Calculated properties

We ran CCSD(T)//ωB97X-D3(BJ) on gas-phase negative ion formation via e⁻ + TaO2I → TaO2 + I⁻ (remark: not checked against measurements) and found that its thermochemical threshold energy at 0 K is 0.21 eV. We ran r²SCAN-D4//ωB97X-D3(BJ) on the gas-phase ion-pair formation e⁻ + Ni(MeCp)F → NiF⁻ + MeCp⁺ + e⁻ (remark: not checked against measurements; a ground state's spin is unsure) and found that its thermochemical threshold energy at 0 K is 10.04 eV. When the gas-phase electron-impact dissociative ionization GeH2(GeH3) + e⁻ → H⁺ + GeH(GeH3) + 2e⁻ is calculated with PBE0-D3(BJ)//ωB97X-D3(BJ) (remark: not checked against measurements), the thermochemical threshold energy at 0 K is 16.13 eV. We ran r²SCAN-D4//ωB97X-D3(BJ) on the gas-phase dissociative electron attachment e⁻ + SiH3(NMe2) → SiH3 + NMe2⁻ (remark: not checked against measurements) and found that its thermochemical threshold energy at 0 K is 3.04 eV. We ran B2GP-PLYP-D3(BJ)//ωB97X-D3(BJ) on the gas-phase dissociative ionization e⁻ + PGMEA → CH3OCH2C(CH3)OC(O)CH3⁺ + H + 2 e⁻ (parent molecule: 1-methoxy-2-propyl acetate) (remark: this method's mean absolute error is over its lab check's limit) and found that its thermochemical threshold energy at 0 K is 10.23 eV. When the gas-phase dissociative electron attachment e⁻ + MgCpBr → MgBr + Cp⁻ is calculated with r²SCAN-D4//ωB97X-D3(BJ) (remark: not checked against measurements), the thermochemical threshold energy at 0 K is 1.74 eV. We ran B2GP-PLYP-D3(BJ)//ωB97X-D3(BJ) on O atom elimination from GaOCl upon gas-phase electron capture to leave the GaCl⁻ anion (remark: not checked against measurements) and found that its thermochemical threshold energy at 0 K is 2.98 eV. We ran r²SCAN-D4//ωB97X-D3(BJ) on MoF4⁻ formation through loss of neutral OH in DEA to gaseous MoF4(OH) (remark: not checked against measurements) and found that its thermochemical threshold energy at 0 K is 1.37 eV. When the gas-phase dissociative ionization e⁻ + SiEt2Cl → SiEt2⁺ + Cl + 2 e⁻ is calculated with B2GP-PLYP-D3(BJ)//ωB97X-D3(BJ) (remark: not checked against measurements), the thermochemical threshold energy at 0 K is 11.30 eV. We ran B2GP-PLYP-D3(BJ)//ωB97X-D3(BJ) on the gas-phase dissociative electron attachment e⁻ + SnH3(SH) → SnH3 + SH⁻ (remark: not checked against measurements) and found that its thermochemical threshold energy at 0 K is 0.91 eV. When the process e⁻ + SiCl3(OCH2CF3) → SiCl3 + OCH2CF3⁻ (dissociative attachment, gas phase) is calculated with B2GP-PLYP-D3(BJ)//ωB97X-D3(BJ) (remark: not checked against measurements), the thermochemical threshold energy at 0 K is 2.53 eV. We ran r²SCAN-D4//ωB97X-D3(BJ) on the gas-phase dissociative electron attachment e⁻ + MgH(NEtMe) → MgH⁻ + NEtMe (remark: not checked against measurements) and found that its thermochemical threshold energy at 0 K is 1.99 eV. We ran B2GP-PLYP-D3(BJ)//ωB97X-D3(BJ) on Ga(OH)(g) + e⁻ → Ga(g) + OH⁻(g) (remark: not checked against measurements) and found that its thermochemical threshold energy at 0 K is 2.96 eV. When F atom elimination from NbF5(PH3) upon gas-phase electron capture to leave the NbF4(PH3)⁻ anion is calculated with r²SCAN-D4//ωB97X-D3(BJ) (remark: not checked against measurements; a ground state's spin is unsure), the thermochemical threshold energy at 0 K is 4.19 eV. We ran PBE0-D3(BJ)//ωB97X-D3(BJ) on the gas-phase dissociative ionization e⁻ + CH2FCF3 → CF3CHF + H⁺ + 2 e⁻ (parent molecule: 1,1,1,2-tetrafluoroethane) and found that its thermochemical threshold energy at 0 K is 17.77 eV. When the gas-phase dissociative ionization e⁻ + PH(NHMe)2 → PH(NHMe) + NHMe⁺ (rearranged) + 2 e⁻ is calculated with r²SCAN-D4//ωB97X-D3(BJ) (remark: not checked against measurements), the thermochemical threshold energy at 0 K is 9.02 eV. When F atom elimination from SbHF upon gas-phase electron capture to leave the SbH⁻ anion is calculated with ωB97M-V//ωB97X-D3(BJ) (remark: not checked against measurements), the thermochemical threshold energy at 0 K is 2.95 eV. We ran PBE0-D3(BJ)//ωB97X-D3(BJ) on the gas-phase electron-impact dissociative ionization TeI3 + e⁻ → I⁺ + TeI2 + 2e⁻ (remark: not checked against measurements) and found that its thermochemical threshold energy at 0 K is 11.17 eV. When the gas-phase dissociative ionization e⁻ + Hf(NMe2)(OH)2 → Hf(NMe2)(OH)⁺ + OH + 2 e⁻ is calculated with B2GP-PLYP-D3(BJ)//ωB97X-D3(BJ) (remark: not checked against measurements), the thermochemical threshold energy at 0 K is 11.51 eV. When gas-phase H⁺ formation via e⁻ + CF3CH=CHF → H⁺ + CF3CCHF + 2e⁻ (parent molecule: (E)-1,3,3,3-tetrafluoropropene) is calculated with r²SCAN-D4//ωB97X-D3(BJ), the thermochemical threshold energy at 0 K is 18.36 eV. When the gas-phase dissociative ionization e⁻ + Si(allyl)H3 → Si(allyl)H2 + H⁺ + 2 e⁻ is calculated with r²SCAN-D4//ωB97X-D3(BJ) (remark: not checked against measurements), the thermochemical threshold energy at 0 K is 17.31 eV. We ran ωB97M-V//ωB97X-D3(BJ) on the gas-phase dissociative electron attachment e⁻ + C3H8 → C2H5 + CH3⁻ (parent molecule: propane) (remark: not checked against measurements) and found that its thermochemical threshold energy at 0 K is 3.71 eV. When Be(OH)(g) + e⁻ → Be(g) + OH⁻(g) is calculated with PBE0-D3(BJ)//ωB97X-D3(BJ) (remark: not checked against measurements), the thermochemical threshold energy at 0 K is 3.09 eV. When Ti(NH2)⁻ formation through loss of neutral NH2 in DEA to gaseous Ti(NH2)2 is calculated with ωB97M-V//ωB97X-D3(BJ) (remark: not checked against measurements), the thermochemical threshold energy at 0 K is 3.31 eV.